DFT results

Q: What does BEEF-vdW give for Sb substituting for Bi in a sheet of Pd5BiSe2 (1 in 4)?
A: The electron work function is 4.99 eV.

Q: What does HSE06 give for a (100) slab of ZrAu<sub>2</sub>Al<sub>2</sub> [P4/nmm] (6.1 Å film)?
A: The electron work function is 4.40 eV.